Calculated properties

a (10-10)-oriented RhGe4 surface (P3_121) (8.9 Å film) was studied in WC, where its electronic DOS in a window of about ±0.2 eV centered on the Fermi energy equals 0.335 states/eV per atom.
a (10-10)-oriented HfNiAuAl surface (P-3m1) (11.0 Å film) was studied in HISS, where its electronic DOS in a window of about ±0.2 eV centered on the Fermi energy equals 0.412 states/eV per atom.
a (1 1 0)-oriented Au3In3Sn2 surface (Pmm2) (7.1 Å film) was studied in DFT-r2SCAN, where its electronic DOS in a window of about ±0.2 eV centered on the Fermi energy equals 0.457 states/eV per atom.
Within DFT-PBEsol, Ba2IrNiZn6 (R-3m) is found to have an electronic DOS in a window of about ±0.2 eV centered on the Fermi energy of 0.446 states/eV per atom, an arithmetic mean of the Voigt and Reuss shear moduli of 23.97 GPa, an E_Hill of 63.88 GPa, an elastic constant C11 of 106.4 GPa, an elastic constant C12 of 42.52 GPa and an elastic constant C13 of 51.46 GPa.
a (1 1 0)-oriented Rh2AgZn3 surface (P4/mmm) (8.6 Å film) was studied in r2SCAN+SOC, where its electronic DOS in a window of about ±0.2 eV centered on the Fermi energy equals 0.400 states/eV per atom.
Within HISS, the (10-11) surface of Pt7Ag6 (R-3m) (13.5 Å film) is found to have an electronic DOS in a window of about ±0.2 eV centered on the Fermi energy of 0.355 states/eV per atom.
Within DFT (LDA), a sheet of PtSnNb2S8 (Pm) (2 layers) is found to have an electronic DOS in a window of about ±0.2 eV centered on the Fermi energy of 0.343 states/eV per atom.
Within DFT-r2SCAN, the (11-20) surface of Ti4GaGeN2 (P-6m2) (7.5 Å film) is found to have an electronic DOS in a window of about ±0.2 eV centered on the Fermi energy of 0.547 states/eV per atom.